Computed values

[DFT (LDA)] YAgSi in P63mc, with the lattice vectors of YAgGe: density of states within about 0.2 eV of the Fermi level = 0.168 states/eV per atom